Calculated properties

LAK on r2SCAN geometries gives an In atom (bonded to 5 O; 3.45 Å from the defect) at an O vacancy (charge 0; the missing O was bonded to 1 In, 1 Ga and 1 Zn; nearest metals In at 1.6 Å, Ga at 1.6 Å, Zn at 2.7 Å, Zn at 3.1 Å and Ga at 3.4 Å) in non-crystalline InGaZnO4 (remark: such values missed their lab check, which had only other elements; a learned potential made the glass) an indium-115 quadrupolar coupling C_Q of 116 MHz.
r2SCAN with semicore states predicts that an In atom (bonded to 6 O at 2.08 to 2.30 Å) in amorphous In-Zn oxide (In:Zn = 1:1) (defect-free, quenched sample 3) (remark: such values missed their lab check, which had only other elements; a learned potential made the glass) has an indium-115 quadrupolar coupling C_Q of -203 MHz.
HSE06 on r2SCAN geometries gives an In atom (bonded to 6 O at 2.09 to 2.53 Å) in amorphous In-Ga-Zn oxide (In:Ga:Zn = 2:1:1) (defect-free, quenched sample 2) (remark: such values missed their lab check, which had only other elements; a learned potential made the glass) an indium-115 quadrupolar coupling C_Q of -237 MHz.
r²SCAN predicts that an In atom (bonded to 6 O at 2.08 to 2.63 Å) in amorphous 2:1:2 indium-gallium-zinc oxide (melt-quench model no. 2, without defects) (remark: such values missed their lab check, which had only other elements; a learned potential made the glass) has an indium-115 quadrupolar coupling C_Q of -130 MHz and an asymmetry parameter η of the electric field gradient tensor of 0.64.
r²SCAN predicts that an In atom (bonded to 5 O and 1 H; to 5 O without the defect; 2.16 Å from the defect) at an O vacancy holding one H (charge +1; as H on metal; the missing O was bonded to 3 In; nearest metals In at 2.0 Å, In at 2.5 Å, Zn at 2.8 Å, In at 2.9 Å and In at 3.3 Å) in amorphous 4:2:3 indium-gallium-zinc oxide (remark: such values missed their lab check, which had only other elements; a learned potential made the glass) has an indium-115 quadrupolar coupling C_Q of -334 MHz and an asymmetry parameter η of the electric field gradient tensor of 0.44.
LAK on r2SCAN geometries predicts that an In atom (bonded to 5 O; 3.08 Å from the defect) at interstitial H (charge -1; as H on metal; nearest metals In at 1.9 Å, In at 1.9 Å, Zn at 2.8 Å, Zn at 2.9 Å and In at 3.1 Å) in amorphous indium-zinc oxide (5:1 In:Zn) (remark: such values missed their lab check, which had only other elements; a learned potential made the glass; usually not the lowest form at this charge; includes a lasting rearrangement of the glass) has an indium-115 quadrupolar coupling C_Q of 192 MHz.
LAK on r2SCAN geometries predicts that an In atom (bonded to 6 O at 2.14 to 2.24 Å) in amorphous In-Ga oxide (In:Ga = 3:1) (defect-free, quenched sample 4) (remark: such values missed their lab check, which had only other elements; a learned potential made the glass) has an indium-115 quadrupolar coupling C_Q of -100 MHz.
r2SCAN with semicore states gives an In atom (bonded to 5 O at 1.99 to 2.26 Å) in amorphous 10:1:1 indium-gallium-zinc oxide (melt-quench model no. 4, without defects) (remark: such values missed their lab check, which had only other elements; a learned potential made the glass) an indium-115 quadrupolar coupling C_Q of -272 MHz.